- orthorhombic CaLa3Se4 (Cmmm, #65): hybrid DFT (HSE06) volume 28 Å³ per atom
- monoclinic Ag2InGaGeO6 (C2, #5): DFT (r2SCAN) lattice constant a 5.259 Å, lattice constant b 9.145 Å, lattice constant c 6.323 Å, density 6.298 g/cm³, mean distance to the nearest neighbour 1.978 Å, β of the conventional cell 99.39 °
- tetragonal Ca3Mn2O7: DFT-LDA (remark: not the ground state) density of states within about 0.4 eV of the Fermi level 0.363 states/eV per atom, spin polarisation near the Fermi level 88.64 %, largest spin moment on one atom 2.487 μB
- cubic Tl2SnCl6 (Fm-3m, #225), -0.75% biaxial strain in the (001) plane: DFT (PBEsol) mean electron mass 0.41 electron masses
- orthorhombic ordered Ta0.5Nb0.5As (Imm2, #44), +2.4% biaxial strain in the (001) plane, other dimensions held: DFT (PBEsol) (remark: without LO-TO splitting) top optical phonon 250 cm⁻¹
- hexagonal Co3Fe (P63/mmc, #194): DFT (PBEsol) volume 11 Å³ per atom
- cubic Mo2IrNiSi2 (F-43m, #216): PET-OMat-S (machine-learned potential) longitudinal speed of sound in a polycrystal 5.306 km/s, transverse speed of sound in a polycrystal 2.175 km/s, elastic Debye temperature 293.0 K
- cubic NaIn3 (Pm-3m, #221): WC energy of formation -0.1 eV per atom
- Cu3NS4 (I-42m), on the lattice of Cu3BS4: BEEF-vdW density of states within about 0.2 eV of the Fermi level 0.392 states/eV per atom
- trigonal Ta5W (P-3m1, #164): MACE-MPA-0 (machine-learned potential) volume 18 Å³ per atom
- cubic Mo3Au (Pm-3n, #223): HSE03 bulk modulus 268 GPa
- monoclinic MoWGe2Si2 (C2/m, #12), at 2.5 GPa: DFT (PBEsol) volume 14 Å³ per atom
- VPd3 (Pm-3m): r²SCAN+SOC calculated band gap 0.0 eV
- tetragonal Be4ZnSe5 (I-4m2, #119): DFT (PBEsol) volume 18 Å³ per atom
- trigonal ScPbIO6 (P312, #149): M05 calculated smallest direct gap 4.309 eV, median energy of the optical transitions 10.26 eV
- monoclinic Li2Cu2CrTe4 (C2/m, #12): PET-OMat-S (machine-learned potential) energy of formation -0.4 eV per atom
- Mg5PdIn2 (I4/mmm): mBEEF (remark: doubtful) density of states within about 0.2 eV of the Fermi level 0.315 states/eV per atom
- rhombohedral Ge3H12AlN (R3m, #160): rVV10 hole mass (harmonic mean over directions) 1.587 m_e, elastic constant C11 16.62 GPa, elastic constant C12 9.39 GPa, elastic constant C13 7.75 GPa, elastic constant C33 24.58 GPa
- cubic CoPtPdCu (F-43m, #216): hybrid DFT (HSE06) density of states within about 0.2 eV of the Fermi level 0.469 states/eV per atom, spin polarisation near the Fermi level -63.21 %, largest spin moment on one atom 2.358 μB
- tetragonal Mn2Rh5Cu (I4/mmm, #139), at 16 GPa: DFT (PBEsol) (remark: not the ground state) change in volume -5.929 %
- tetragonal W5Sb4 (I4/m, #87): DFT (r2SCAN) energy of formation 0.3 eV per atom
- hexagonal VCo3B2 (P6/mmm, #191): vdW-DF2 density of states within about 0.2 eV of the Fermi level 0.812 states/eV per atom
- rhombohedral La2NiVO6 (R-3, #148): DFT-LDA calculated band gap 0.0 eV
- monoclinic GaAl4B3As8 (Cm, #8): SevenNet-0 (machine-learned potential) elastic Debye temperature 334.6 K
- orthorhombic LaY2RhPd2Al3 (Amm2, #38), -3% uniaxial strain along [001]: DFT (r2SCAN) lattice constant a 4.195 Å, lattice constant b 12.32 Å, lattice constant c 7.030 Å, density 6.518 g/cm³, mean distance to the nearest neighbour 2.752 Å, shortest distance from La to its first shell of neighbours 2.953 Å
- NiAuSn6 (R-3): HISS calculated band gap 0.0 eV
- trigonal TiSn3SSe7 (P3m1, #156), at 2 GPa: r²SCAN+D3(BJ) calculated smallest direct gap 0.492 eV
- tetragonal WAl3 (I4/mmm, #139): hybrid DFT (HSE06) volume 15 Å³ per atom
- tetragonal Li2TlAsS4 (I-42m, #121), +1.5% biaxial strain in the (100) plane: DFT (PBEsol) median energy of the optical transitions 4.944 eV, energy relative to the unstrained cell 1.139 meV/atom, mean in-plane stress, positive in tension 0.629 GPa
- tetragonal Mn5Ga3 (I4/mcm, #140): DFT (PBEsol) net moment 1.4 μB per atom
- trigonal Ge2MgS2Te (P-3m1, #164): DFT (PBEsol) hole mass (harmonic mean over directions) 0.662 m_e
- cubic NaAgMnH6 (F-43m, #216): TASK (remark: doubtful) hole mass (harmonic mean over directions) 0.698 m_e